HSE06-D3(BJ)//r2SCAN+rVV10 predicts that the etch step (*Si)SiBr3 + HBr(g) → *SiH + SiBr4(g) (HBr breaking the last Si-Si back bond) on Si(111) surface with each topmost Si atom bonded to one H atom (1.15 nm² cell) (remark: not checked against measurements) has a ΔE_ads prior to reaction (< 0 when bound) of -0.28 eV and a ΔE (separated reactants → separated products) of -0.04 eV. harmonic transition-state theory on RPBE//rev-vdW-DF2 predicts that SiH3Cl(ads) → SiH3(ads) + Cl(ads) on RhSi(011) (MnP structure, b < a < c), Si termination, Si precoverage 12.6 nm⁻² (1.58 nm² cell) (remark: the search may have missed a lower arrangement of the layer; the reactant is unbound in this method, so this means little) has a base-10 logarithm of the forward reaction rate constant in s⁻¹ at 200 °C of 4.1, a base-10 logarithm of the forward reaction rate constant in s⁻¹ at 300 °C of 5.4 and a base-10 logarithm of the forward reaction rate constant in s⁻¹ at 400 °C of 6.3. r2SCAN predicts that an O atom (of a hydroxyl; neighbours In at 2.10 Å (which has 5 O), In at 2.23 Å (6 O); H at 0.969 Å; 0.97 Å from the defect) at interstitial H (charge -1; as a hydroxyl; nearest metals In at 2.5 Å, In at 2.6 Å, In at 2.6 Å, Ga at 2.7 Å and Zn at 3.0 Å) in amorphous In-Ga-Zn oxide (In:Ga:Zn = 5:1:3) (remark: not checked against measurements; a learned potential made the glass; it may ionize in a larger cell; metals trap two of the electrons, and in HSE06 such forms are almost never as stable as charge +1; without the cell's charged background, about 0.2 eV higher per unit of positive charge; with the core hole its sign may differ) has an O 1s BE shift (initial state only) vs. mean O BE of the defect-free film of 1.15 eV and an initial-state contribution to the O 1s binding energy shift, referenced to the same atom with no defect present of 1.55 eV. r2SCAN+rVV10 predicts that GaN(10-10), with one F on each top Ga and one H on each top N, after adsorbing 8.1 HF per nm² (0.99 nm² cell) (remark: a rebuilt layer, which a real surface needn't reach) has a mean Bader charge of added H bonded to 1 N of 0.40 e and a d(H-N), mean for added H bonded to 1 N of 1.020 Å. PBEsol ΔSCF on r2SCAN+rVV10 geometries gives a C atom (in a molecule with no bond to the surface; bonded to 3 H and O; one of 3 alike) of intact adsorbed Si(nPr)(OMe)3 on α-cristobalite SiO2(101) with 2.4 OSiMe3 and 2.4 OH per nm² (coverage 0.61 per nm²) (remark: not checked against measurements; one of several forms of this termination) a core-level C 1s binding-energy shift (relative to C bonded to 3 H and O in gaseous Si(nPr)(OMe)3, a mean over 3 such atoms) of -1.00 eV. r2SCAN predicts that an O atom (bonded to 1 In and 3 Ga; 3.44 Å from the defect) at interstitial H (charge +1; as a hydroxyl; nearest metals Ga at 2.3 Å, Zn at 2.3 Å, Ga at 2.4 Å, Ga at 2.5 Å and In at 2.8 Å) in amorphous oxide with a metal composition of In:Ga:Zn = 1:4:1 (remark: not checked against measurements; a learned potential made the glass; without the cell's charged background, about 0.2 eV higher per unit of positive charge; with the core hole its sign may differ) has an O 1s BE shift (initial state only) vs. mean O BE of the defect-free film of 0.08 eV and an initial-state contribution to the O 1s binding energy shift, referenced to the same atom with no defect present of 0.19 eV. r2SCAN-D4//rev-vdW-DF2 predicts that solid Os(C6H8)(C6H6) (C6H8 has SMILES C1=CCCC=C1) (molecular crystal, space group P212121, 4 formula units per primitive cell, hypothetical packing copied from the Ru analogue) (remark: the same calculation in rev-vdW-DF2 missed its lab check on differences between like compounds; melting and decomposition are ignored; this method overstates metal-organics' vapor pressures, on average over tenfold) has a log10(p_vap/Pa) at 25 °C of 0.4, a log10(p_vap/Pa) at 50 °C of 1.6, a log10(p_vap/Pa) at 100 °C of 3.5, a log10(p_vap/Pa) at 150 °C of 4.9 and a sublimation temperature T_sub at a vapour pressure of 1 mmHg of 336 K. r2SCAN+rVV10//rev-vdW-DF2 predicts that SiH2I2* dissociation to SiH2I* + I* on the Ru/Si termination of CsCl-type RuSi(110), Cl-precovered at 7.2 nm⁻² (0.97 nm² cell) (remark: the same calculation in rev-vdW-DF2 missed its lab check on clean surfaces' barriers; the surface itself rearranges; only an estimate, as no saddle converged; it binds differently on the clean surface; the clean surface's value is doubtful) has a change in apparent activation energy relative to the clean surface, both measured from the gas phase of 1.57 eV. PBEsol on r2SCAN geometries gives the recoil ejection of S from the surface of S-modified Cu(110) (11.2 S nm⁻² added to the bare surface) (kick along the outward normal to the S atom, which has 4 S-Cu bonds to the surface and is outermost, 0.72 nm² cell at 0 K) (remark: the same calculation in r2SCAN missed its lab check on differences between elements' cohesive energies) an energy required to fully detach neutral S without re-optimisation of any atomic positions of 5.92 eV. r2SCAN on HSE06 geometries predicts that an oxygen monovacancy next to an yttrium-for-aluminum substitution (V_{O}–Y_{Al}) in α-Al2O3 (charge -1, spin 1/2, about C1 symmetry, nucleus: O with 4 Al at 1.84 to 2.05 Å, 2.99 Å from the atom with the most spin) (remark: in a test radical the isotropic part was over 25% off the all-electron value) has an isotropic hyperfine interaction with the oxygen-17 nucleus of -57.9 MHz and an axial component of the ¹⁷O hyperfine tensor, (A∥ − A_iso)/2 of -5.08 MHz. r2SCAN gives an O atom (bonded to 2 In and 2 Ga; 3.08 Å from the defect) at an O vacancy holding one H (charge +1; as H on metal; the missing O was bonded to 2 In and 2 Ga; nearest metals In at 2.1 Å, Ga at 2.2 Å, Ga at 2.4 Å, In at 2.5 Å and Zn at 2.9 Å) in amorphous oxide with a metal composition of In:Ga:Zn = 2:3:1 (remark: not checked against measurements; a learned potential made the glass; without the cell's charged background, about 0.2 eV higher per unit of positive charge; with the core hole its sign may differ) an O 1s BE shift (initial state only) vs. mean O BE of the defect-free film of 0.13 eV and an initial-state contribution to the O 1s binding energy shift, referenced to the same atom with no defect present of 0.03 eV. HISS predicts that a Ge dangling bond (backed by two Ge and one Si) with added SH near the interface of SiO2 on relaxed Si0.25Ge0.75(001) (0.5 Å into the Si0.25Ge0.75 from interface 2) (remark: one site in one model; one charge is only metastable; a lower structure may be missing; the passivant also bonds to other atoms; its rebonding leaves an atom further out short of a bond; its depth differs with its charge; the same calculation in HSE06 missed its lab check) has a Fermi level position above the Si0.25Ge0.75 VBM where the stable charge state changes between +2 and +1 of -0.08 eV and a Fermi level position above the Si0.25Ge0.75 VBM where the stable charge state changes between +1 and 0 of -1.01 eV. r2SCAN+rVV10 predicts that SiMe3Cl adsorbed on bare tetragonal SrTiO3(001), TiO2-ended (coverage 0.83 per nm², intact) (remark: the real surface's reconstruction is left out; at best metastable, as a reacted form is lower in r2SCAN+rVV10) has a substrate deformation energy E_def,sub of 0.06 eV, a distortion energy of the adsorbate, E_dist,ads of 0.10 eV, an E_int between the deformed adsorbate and surface of -0.96 eV and a non-local van der Waals contribution to the adsorption energy of -0.38 eV. r2SCAN+rVV10//rev-vdW-DF2 predicts that atomic Cl adsorbed on Si-terminated Mo3Si(110) precovered with 8.9 O per nm² (1.35 nm² cell) (remark: the same calculation in rev-vdW-DF2 missed its lab check on clean surfaces; the surface itself rearranges; the layer has a lower arrangement that the search missed) has a ΔE_ads (negative for stable adsorption) of -3.62 eV. one-shot HSE06 on r2SCAN+rVV10 orbitals and geometries gives a free-standing (010) film of 6 cation layers cut from polar orthorhombic (Pmn21) HfO2 (indexed on a 3.4 × 5.1 × 3.8 Å cell, with 1 H2O taken up on each face per 26 Å² cell) (remark: this method missed its lab check; sensitive to the arrangement of H; the k-mesh can miss a band edge) a depth of the bulk valence band maximum below the average of the two surface vacuum levels of 7.56 eV. HSE06-D3(BJ)//r2SCAN+rVV10 predicts that the etch step (*Ge)GeF3 + HF(g) + HF(g) → *GeH + GeF4(g) + HF(g) (HF breaking the last Ge-Ge back bond, with a second HF as the proton's relay; once the site has reacted with 2 HF) on Ge(111) surface with each topmost Ge atom bonded to one H atom (1.25 nm² cell) (remark: its k-points omit Γ, so the gap may be too wide) has a calculated E_gap (thin slab, incl. surface states, before reaction) of 1.85 eV, a vacuum-aligned HOMO level of the starting slab of -5.63 eV and an E_LUMO (slab, before reaction, vs. vacuum) of -3.79 eV. r2SCAN ΔSCF on HSE06 geometries gives a Ga atom (bonded to 3 N at 1.91 to 1.93 Å and 1 Cl at 2.46 Å; bonded to the added Cl; 0.8 Å into the GaN from the interface at the Ga face (0001) of GaN) at a Ga dangling bond (backed by three N) with added Cl (charge 0; 0.1 Å into the amorphous SiO2 from the interface at the Ga face (0001) of GaN) in a stack of SiO2 on polar GaN surfaces (remark: atoms' shifts narrowly missed their lab check; one small model of the interface) a ΔE_B(Ga 2p) with respect to the mean E_B inside the GaN without the defect of 0.64 eV. r2SCAN gives an In atom (bonded to 5 O and 1 H; to 6 O without the defect; 1.91 Å from the defect) at an O vacancy holding one H (charge -1; as H on metal; the missing O was bonded to 3 In; nearest metals In at 1.8 Å, In at 2.0 Å, In at 3.0 Å, In at 3.5 Å and Zn at 3.5 Å) in amorphous oxide of In and Zn in the atomic ratio 2:1 (remark: such values missed their lab check, which had only other elements; a learned potential made the glass; it may ionize in a larger cell; metals trap two of the electrons, and in HSE06 such forms are almost never as stable as charge +1; includes a lasting rearrangement of the glass) a ¹¹⁵In quadrupolar coupling constant C_Q of -144 MHz and an electric field gradient asymmetry parameter of 0.69. HSE06-D3(BJ) on r2SCAN+rVV10 geometries predicts that a bilayer of WSiGeN4 (N-Si-N-W-N-Ge-N from the bottom) on WSi2N4 in AbBcBbA BaAcAaB stacking (sites lettered from the bottom, anions in capitals, strained to a common lattice) (remark: not checked against measurements) has a potential step (top vacuum minus bottom vacuum) of -558.4 mV. r2SCAN+rVV10 gives an I atom (bonded to 3 Rh of the surface) of reacted HI (split into I (on Rh) and H (on Rh)) on clean (111) surface of rhodium (coverage 1.01 per nm²) (remark: other products may be lower) a shortest adsorbate–surface I–Rh distance of 2.64 Å, a maximum I–Rh bond distance to the substrate of 2.65 Å and a perpendicular height above the outermost heavy atom of the adsorbate-free substrate of 2.2 Å. RPBE + transition-state theory with a kT/h prefactor gives an O vacancy near the interface of amorphous Al2O3 on ZnO(11-20) (2.3 Å into the ZnO from interface 1, total charge 0, reaction: the O vacancy + H2 → 2 H on its cations) (remark: one path at one site in one model; more than one step, with one saddle converged; not checked against measurements) a decadic logarithm of the forward rate constant in 1/s, corrected for zero-point energy, at 125 °C of 10.1, a decadic logarithm of the forward rate constant in 1/s, corrected for zero-point energy, at 400 °C of 11.5, a log10(k_rev/s⁻¹) with zero-point energy correction at 125 °C of -1.5 and a log10(k_rev/s⁻¹) with zero-point energy correction at 400 °C of 4.6. PBEsol ΔSCF on r2SCAN+rVV10 geometries gives a C atom (bonded to H, 2 C and Ru, and to Ni of the surface) of intact adsorbed RuCp2 on bare NiSi(010), in the setting Pnma, whose b is the shortest axis (coverage 0.89 per nm²) (remark: its lab check passed, but had no case like this; the thin slab distorts; the surface is metastable, as it has a lower form; partly dissociated, with a bond stretched by over 18%) a C 1s core-level binding energy (CLBE, Fermi-level reference, aligned to one measured peak) of 284.80 eV. ωB97M-V/C-PCM//B3LYP-D4 predicts that the H3PO4-assisted hydrolysis of the Si–N bond of SiF2-NH in the SiF2NH(SiH2NH)2 ring (a silicon nitride cluster model) in aqueous solution (3 further explicit waters, etchant at 1 mol/L, associative path) (remark: this method missed its lab check) has a Gibbs free energy change at 25 °C from the separated reactants to transition state 4 (in which 2 H transfers occur) of 27.2 kJ mol⁻¹, a free energy of the adduct INT4 relative to the isolated reactants at 25 °C of -40.5 kJ mol⁻¹, a Gibbs energy of the fifth transition state relative to the separated reactants (Si-O breaks and 3 H transfers, 25 °C) of 44.9 kJ/mol, a ΔG(INT5, adduct) at 25 °C relative to separated reactants of 25.4 kJ mol⁻¹, a relative free energy of the H-transfer TS6 with respect to the isolated reactants at 25 °C of 31.7 kJ mol⁻¹ and a ΔG(INT6) vs. separated reactants (adduct, 25 °C) of 12.9 kJ mol⁻¹. RPBE//rev-vdW-DF2 predicts that I loss from SiI2OCH(CH3)2* to give SiIOCH(CH3)2* and I* on Si-terminated C49-TiSi2(021) (a axis shortest, b axis longest) (remark: the saddle is mainly another motion than the bond's breaking) has a reaction barrier measured from the adsorbed reactant of 0.20 eV. r2SCAN+rVV10 predicts that a 4-atom Nb cluster on monolayer MoTe2 (lowest heaped or upright form) has a shortest intracluster Nb–Nb distance of 2.51 Å, a shortest bond length to surface Te of 2.71 Å, a q_B(cluster) of 1.51 e, a Hirshfeld net spin population N↑ − N↓ of the cluster of 0.2 μ_B and a cluster–substrate binding energy excluding the relaxation of the detached cluster (positive = bound) of 3.96 eV. optB88-vdW//rev-vdW-DF2 predicts that the reaction SiH2I2* → SiH2I* + I* on Si-terminated IrSi(011) (axes b < a < c) precovered with 19.1 Ir per nm² (1.57 nm² cell) (remark: the same calculation in rev-vdW-DF2 missed its lab check on clean surfaces' barriers; the surface itself rearranges; the saddle is mainly another motion than the bond's breaking) has an apparent activation barrier, referenced to the gas-phase reactant of -1.26 eV. r2SCAN predicts that an ordered alloy with cadmium at a site fraction x = 1/16 on the molybdenum sublattice of Mo [Im-3m] (neutral Mo15Cd cell of symmetry Pm-3m, in tension along [100], other stresses relaxed) has a transverse strain ε_⊥ orthogonal to [010] and the load under an applied tensile strain of 12.5% of -3.7 %, a transverse strain ε_⊥ orthogonal to [010] and the load under an applied tensile strain of 13.8% of -4.2 % and a transverse strain ε_⊥ orthogonal to [010] and the load under an applied tensile strain of 15% of -4.7 %. r2SCAN gives ZrN [Fm-3m] (in shear on (110) along [001], other stresses relaxed) (remark: past the first instability in r2SCAN) a shear stress (true) at 35% applied shear strain of 48.1 GPa, a shear stress (true) at 38.5% applied shear strain of 50.6 GPa, a shear stress (true) at 42% applied shear strain of 51.7 GPa and a shear stress (true) at 43.8% applied shear strain of 51.6 GPa. r2SCAN+rVV10//rev-vdW-DF2 predicts that the reaction CH3CH2OH* → CH2CH2OH* + H* on Ru(0001) precovered with 5.9 CH3 per nm² (1.02 nm² cell) (remark: not checked against measurements) has a reaction energy at infinite separation of the adsorbed species of -0.27 eV. PBEsol ΔSCF on r2SCAN+rVV10 geometries gives a surface O atom (bonded to H and 3 La; donating an H bond to O; 0.4 Å above the adsorbate-free surface's top heavy atom) beside reacted HCOOH (split into CHO2 (on La) and H (on O)) on bare hexagonal La2O3(0001) surface (coverage 0.83 per nm²) (remark: its lab check passed, but had no case like this; other products may be lower; a little less sure, as it converged slowly) an O 1s BE (vs. E_vac of the adsorbate-free surface, one-point calibration to experiment) of 535.82 eV. HSE06 predicts that Mg on Si's site next to interstitial O in 4H-SiC [P63mc] (in its lowest form at each charge) (remark: not checked against measurements) has a change in defect formation energy at -1.5% volumetric strain under hydrostatic deformation, charge state 0 of 348 meV, a change in defect formation energy at +1.5% volumetric strain under hydrostatic deformation, charge state 0 of -342 meV, a formation energy at -2% (001) biaxial strain relative to the unstrained crystal, q = 0 of 650 meV, a formation energy at +2% (001) biaxial strain relative to the unstrained crystal, q = 0 of -684 meV, an E_form(ε = -1%) − E_form(ε = 0), uniaxial σ ∥ [100], q = 0, lowest-energy orientation of 117 meV and an E_form(ε = +1%) − E_form(ε = 0), uniaxial σ ∥ [100], q = 0, lowest-energy orientation of -145 meV. harmonic transition-state theory on r2SCAN+rVV10//rev-vdW-DF2 gives the reaction SiH2I2* → SiHI2* + H* on Si-terminated TaSi2(10-12) precovered with 6.5 I per nm² (1.53 nm² cell) (remark: the same calculation in rev-vdW-DF2 missed its lab check on clean surfaces' barriers; the barrier may be far too high, as the path may not begin at the reactant's lowest pose; the surface itself rearranges; the search may have missed a lower arrangement of the layer; a lower path, on which other bonds change too, may exist; any barrier to entering the layer is left out) a log10 of the reactive sticking probability at 300 °C, assuming no blocking by the layer of -21.2.